Calculated properties

| crystal | space group | system | functional | result |
|---|---|---|---|---|
| Ba2CaPd3O6 | Fmmm | at 300 K | r2SCAN meta-GGA | median MFP of heat-carrying phonons 5.3 nm; median heat-carrier speed 1.9 km s⁻¹; median relaxation time τ of the heat carriers 3.1 ps |
| rhombohedral Sc2C3N6 | R-3c, rhombohedral | temp. 600 K | r2SCAN meta-GGA | median MFP of heat-carrying phonons 16 nm; median relaxation time τ of the heat carriers 4.5 ps |
| monoclinic ZnNaPO4 | P21/c, monoclinic | temp. 300 K | r2SCAN meta-GGA | median MFP of heat-carrying phonons 27 nm; median relaxation time τ of the heat carriers 9.7 ps |
| monoclinic FeMnP4O12 | C2/c, monoclinic | temp. 300 K | r2SCAN+U | median MFP of heat-carrying phonons 3.3 nm; median relaxation time τ of the heat carriers 2.1 ps |
| quadruple perovskite Sn4Cu3SrO12 | - | temp. 300 K | r2SCAN meta-GGA | median MFP of heat-carrying phonons 97 nm; median heat-carrier speed 3.5 km s⁻¹; median relaxation time τ of the heat carriers 21 ps |
| monoclinic BaN | C2/m, monoclinic | temp. 300 K | r2SCAN+rVV10 | median MFP of heat-carrying phonons 17 nm; median relaxation time τ of the heat carriers 9.0 ps |
| monoclinic V2S3O12 | C2/c, monoclinic | temp. 300 K | r2SCAN+U | median MFP of heat-carrying phonons 21 nm; median relaxation time τ of the heat carriers 5.7 ps |
| triclinic Na2Mg(SeO4)2·2H2O | P-1, triclinic | temp. 300 K | r2SCAN meta-GGA | median MFP of heat-carrying phonons 8.8 nm |
| monoclinic Mo2FeNaO8 | C2/c, monoclinic | temp. 300 K | r2SCAN+U | median MFP of heat-carrying phonons 3.9 nm; median relaxation time τ of the heat carriers 2.1 ps |
| monoclinic CoCaP4O12 | C2/c, monoclinic | temp. 300 K | r2SCAN+U | median MFP of heat-carrying phonons 16 nm; median relaxation time τ of the heat carriers 6.0 ps |